Formula & Case & Theory & Remark & Result \\
\hline
Si–O bond cleavage in Si(OH)3-OPO(OH)2 (a cluster model of phosphosilicate glass) by OH⁻ in aqueous solution & 1 M etchant, 3 more waters treated explicitly, associative channel & ωB97M-V/C-PCM//B3LYP-D4 & this method missed its lab check & Gibbs energy barrier at 25 °C (largest rise from the reactants or any minimum reached first) 45.1 kJ/mol; log10 of the Eyring rate per bond in s⁻¹ (25 °C, 1 mol/L of etchant) 4.9 \\
aqueous oxidation of the Si-H bond of Si(SiH3)(CH3)(OH)-H (a cluster model of silicon with carbon) by peracetic acid & 3 additional H2O treated explicitly, etchant at 1 mol dm⁻³, oxidation in one elementary step as an alternative to the lowest route found & r2SCAN-D4/SMD//B3LYP-D4 & this method missed its lab check & Gibbs energy barrier at 25 °C (largest rise from the reactants or any minimum reached first) 59.5 kJ/mol \\
wet-etch step in which HBr in water breaks the Al-N bond of the AlN cluster model Al(OH)2(H2O)-NHAl(OH)2(H2O) & +3 explicit H2O, 1 M etchant in already associated form, alternative to the lowest route found, entering ligand binds the metal first & LC-ωPBE-D3(BJ)/SMD//B3LYP-D4 & this method missed its lab check; the metal has fewer neighbors than in many solids, so may react far more easily than its film; the metal may hold too few waters; ωB97M-V's barriers on metals are below measured ones; forms with a further bridge, which can be much lower, were left out & Gibbs energy barrier at 25 °C (largest rise from the reactants or any minimum reached first) 77.4 kJ/mol \\
Si-Si oxidation step for Si in HF/H2O2/H2O solution (cluster model: Si(SiH3)(OH)2-SiH3) & 3 further explicit waters, etchant at 1 mol/L, its parts already together, an alternative to the lowest path found, multistep oxidation & r2SCAN-D4/SMD//B3LYP-D4 & this method missed its lab check & Gibbs energy barrier at 25 °C (largest rise from the reactants or any minimum reached first) 67.6 kJ/mol \\
SiH(OH)2-NHSiH3 + HF reaction in water (Si–N bond breaking, silicon nitride cluster model) & 1 M etchant, 3 more waters treated explicitly, associative channel & DLPNO-CCSD(T)/CBS//B3LYP-D4 plus ωB97M-V/SMD solvation & this method missed its lab check; ωB97M-V's Si-N barriers are far below those from measured etch rates & Gibbs energy barrier at 25 °C (largest rise from the reactants or any minimum reached first) 55.9 kJ/mol; log10 of the Eyring rate per bond in s⁻¹ (25 °C, 1 mol/L of etchant) 3.0 \\
Ge–O scission by 2 HF(aq) in the Ge(OH)3-OGe(OH)3 cluster representing GeO2 & with 3 extra waters treated explicitly, 1 mol L⁻¹ preassembled etchant, via an associative path other than the lowest path identified & PBE0-D3(BJ)/SMD//B3LYP-D4 & this method missed its lab check & Gibbs energy barrier at 25 °C (largest rise from the reactants or any minimum reached first) 43.3 kJ/mol \\
Si-O bond cleavage in Si(OH)3-OH by HF2⁻ in aqueous solution & 1 further explicit water, etchant at 1 mol/L, associative path & ωB97M-V/C-PCM//B3LYP-D4 & this method missed its lab check; with so few waters the separated reactants lie too high, so the etchant seems too reactive & Gibbs energy barrier at 25 °C (largest rise from the reactants or any minimum reached first) 37.6 kJ/mol; log10 of the Eyring rate per bond in s⁻¹ (25 °C, 1 mol/L of etchant) 6.2 \\
the aqueous cleavage of the Si-Cl bond of SiH3-Cl by HF2⁻ & 3 further explicit waters, etchant at 1 mol/L, associative path & DLPNO-CCSD(T)/CBS//B3LYP-D4 plus ωB97M-V/SMD solvation & this method missed its lab check; rough, as its top isn't a saddle & Gibbs energy barrier at 25 °C (largest rise from the reactants or any minimum reached first) 26.3 kJ/mol; log10 of the Eyring rate per bond in s⁻¹ (25 °C, 1 mol/L of etchant) 8.2 \\